Task: estimate the vdW-DF-cx result for neutral Nᵢ in Zn₅Ag₂Ir [C2/m] (cell size N_atoms = 32).
Answer: density of states N(E) averaged over approximately E_F ± 0.4 eV 0.274 states/eV per atom

Q: What does GGA-PBEsol give for Pd_Cu (next to 8 Cu and 4 Pt) in Cu₅AuPt₂ [I4/mmm] (1-in-20 replacement)?
A: The density of states N(E) averaged over approximately E_F ± 0.4 eV is 0.479 states/eV per atom.

Task: estimate the r²SCAN result for GaGeSb [R3̄m].
Answer: density of states N(E) averaged over approximately E_F ± 0.4 eV 0.089 states/eV per atom

Q: What does WC give for Al₉CaSr₂ [R3̄m]?
A: The density of states N(E) averaged over approximately E_F ± 0.4 eV is 0.413 states/eV per atom.

Q: What does HSEsol give for AuMg₂BaSi [Fmm2]?
A: The density of states N(E) averaged over approximately E_F ± 0.4 eV is 0.350 states/eV per atom.

Task: estimate the r2SCAN+rVV10 result for neutral Vac_Ag in SnAg₂PdMg₄ [R3̄m] (cell size N_atoms = 32).
Answer: density of states N(E) averaged over approximately E_F ± 0.4 eV 0.273 states/eV per atom

Q: What does WC give for La2Ag4AlCdIn2 [P4mm]?
A: The density of states N(E) averaged over approximately E_F ± 0.4 eV is 0.692 states/eV per atom.

Q: What does optB88-vdW give for a neutral Ti vacancy in HfTiP [P31m] (27-atom cell)?
A: The density of states N(E) averaged over approximately E_F ± 0.4 eV is 0.594 states/eV per atom.